crystal  space group  method  remark  result
C13H9N5O2  P-1  r²SCAN+rVV10  -  shear modulus 6.3 GPa; modulus of elasticity 16.6 GPa; Poisson ratio 0.32; density 1.61 g/cm³; bulk modulus 13.6 GPa; universal anisotropy index A^U 9.1
Sc2H2BrCl3  P3m1  r²SCAN+rVV10  -  n(Sc 3d) per atom summed over filled states 1.7; n(H 1s) per atom summed over filled states 1.2; occupied H 1s band center relative to the valence band maximum -3.02 eV; n(Br 4p) per atom summed over filled states 5.3; occupied Br 4p band center relative to the valence band maximum -2.21 eV; n(Cl 3p) per atom summed over filled states 5.4
V5W2Ir  I4/mmm  DFT-r2SCAN  -  orbital-resolved DOS at EF for V 3d (eV⁻¹ per V atom) 0.41; orbital-resolved DOS at EF for W 5d (eV⁻¹ per W atom) 0.24; orbital-resolved DOS at EF for Ir 5d (eV⁻¹ per Ir atom) 0.14
InCr5Se8  C2/m  DFT-r2SCAN  -  elastic modulus c11 89.3 GPa; elastic modulus c12 29.6 GPa; elastic modulus c13 34.1 GPa; elastic modulus c22 121 GPa; elastic modulus c23 32.9 GPa; elastic modulus c33 83.1 GPa
SrPd4Pt  Cmmm  DFT-r2SCAN  metallic, and in good metals electrons carry most of the heat  K/μ 2.36; longitudinal sound velocity 4.40 km s⁻¹; shear-wave speed cs 2.29 km s⁻¹; average sound velocity 2.56 km s⁻¹; θ_Debye 288 K; minimum lattice thermal conductivity 0.71 W m-1 K-1
KSi2N3  Cmc2_1  r²SCAN + SOC  -  valence-band spin splitting Δv 0.00 meV; conduction-band spin splitting 13 meV
antiperovskite Nd3InC  -  DFT-r2SCAN  -  average net Bader charge per Nd atom 1.36 e; average net Bader charge per In atom -2.02 e; average net Bader charge per C atom -2.05 e
U2Ti  P6/mmm  DFT-r2SCAN  -  spectral width of the indefinite-permittivity range 0.00 eV; average interband contribution to Im(ε) in the 800–2500 nm range 87
Rb3Y2ThS6  C2/m  r²SCAN+rVV10  -  spectral width of the indefinite-permittivity range 0.06 eV; average interband contribution to Im(ε) in the 800–2500 nm range 0.74
CaY3  P-6m2  DFT-r2SCAN  -  bulk resistivity times mean free path along the axis where the product is largest 133 ×10⁻¹⁶ Ω m²; charge-current spin polarization Pj 13 %
SrAs2S4  Cc  r²SCAN+rVV10  -  effective mass of electrons 1.30 mₑ
C18H17F3N2  P-1  r²SCAN+rVV10  -  n(F 2p) per atom summed over filled states 5.1; occupied F 2p band center relative to the valence band maximum -6.47 eV